When Ca$_{4}$NSbSe [Cmcm, #63] is calculated with r2SCAN+rVV10, the cell volume per atom is 24.4 A^3/atom.
We ran r2SCAN on titanium niobium gold nitride (Ti$_{2}$NbAuN) [P4/mmm, #123] and found that its Ti 3d orbital occupancy per atom is 2.8, its E$_{F}$-referenced center of mass of the occupied Ti 3d partial DOS is -2.11 eV, its Nb 4d orbital occupancy per atom is 4.1, its E$_{F}$-referenced center of mass of the occupied Nb 4d partial DOS is -2.59 eV, its Au 5d orbital occupancy per atom is 9.5 and its E$_{F}$-referenced center of mass of the occupied Au 5d partial DOS is -5.24 eV.
We ran r2SCAN on the Ru-Cr-Al compound Ru$_{2}$CrAl [P4/mmm, #123] and found that its nearest-neighbour Ru–Cr distance is 2.56 Å and its nearest-neighbour Ru–Al distance is 2.58 Å.
We ran r2SCAN+rVV10 on CuSe$_{2}$SrTeY [Cmcm, #63] and found that its average QTAIM charge of Sr is 1.51 e, its average QTAIM charge of Y is 1.92 e, its average QTAIM charge of Cu is 0.19 e, its average QTAIM charge of Te is -1.10 e and its average QTAIM charge of Se is -1.26 e.